{"formula": "MgZn4Se2Te3", "sg": "I-4m2", "xc": "SevenNet-0 (machine-learned potential)", "E_form [eV atom⁻¹]": -0.68}
{"formula": "CdZn2SeTe2", "sg": "I-4m2", "xc": "PET-OMAD-S (machine-learned potential)", "E_form [eV atom⁻¹]": -0.45}
{"formula": "Ni₃Pd", "sg": "I4/mmm, tetragonal", "xc": "DFT (r2SCAN)", "mass per unit volume [g/cm3]": 9.991, "nearest-neighbor distance averaged over all atoms [angstrom]": 2.550, "unit cell dimension a [angstrom]": 3.610, "c-axis length [angstrom]": 7.204, "average of the 12 shortest interatomic distances from the Ni site [angstrom]": 2.551}
{"formula": "MnCoNi3", "sg": "Cm", "xc": "MACE-MPA-0 (machine-learned potential)", "Hill shear modulus [GPa]": 86.59, "Young's modulus E in the Hill approximation [GPa]": 221.6, "highest phonon frequency at q = 0 for the cell used in the calculation [cm-1]": 229.9, "mixing enthalpy with respect to I4/m MnNi₄ and I4/m MnCo₄ [meV/atom]": 16.68, "Poisson's ratio from the Hill-averaged bulk and shear moduli": 0.280, "isotropic aggregate V_P [km/s]": 5.778}